{"formula": "Pb2GeSi5", "sg": "P3m1", "xc": "PBEsol", "density of states within about 0.2 eV of the Fermi level [states/eV per atom]": 0.163, "shear modulus (Hill average) [GPa]": 32.28, "Young's modulus (Hill average) [GPa]": 82.54, "elastic constant C11 [GPa]": 103.8, "elastic constant C12 [GPa]": 46.30, "elastic constant C13 [GPa]": 31.54}
{"formula": "Fr2LiScBr2Cl4", "sg": "I4/mmm", "xc": "PBE0", "calculated smallest direct gap [eV]": 5.656}
{"formula": "GaAl2PBi2", "sg": "P3m1", "xc": "HSE06", "calculated band gap [eV]": 0.0}
{"formula": "Mg2ZnAs2", "sg": "P3m1", "xc": "HSE12s", "calculated band gap [eV]": 1.1}
{"formula": "BaCuP", "sg": "I41md", "xc": "PET-OMat-S (machine-learned potential)", "shear modulus (Hill average) [GPa]": 29.59, "Young's modulus (Hill average) [GPa]": 75.96, "elastic constant C11 [GPa]": 94.32, "elastic constant C12 [GPa]": 40.11, "elastic constant C13 [GPa]": 34.20, "elastic constant C33 [GPa]": 122.5}
{"formula": "Al2Sn2Si2O11", "sg": "P-1", "xc": "DD-r2SCANH", "calculated band gap [eV]": 5.5}
{"formula": "β-BeO", "case": "under uniaxial strain of -1% in the [110] direction", "xc": "Tersoff (force field)", "remark": "without LO-TO splitting", "highest zone-center phonon frequency [cm-1]": 2001, "measured": "unstrained BeO (bromellite, P63mc): highest zone-centre phonon = 1097 cm⁻¹ (Raman)"}
{"formula": "Sc2AsTe", "sg": "P63/mmc", "xc": "HISS", "density of states within about 0.2 eV of the Fermi level [states/eV per atom]": 0.428}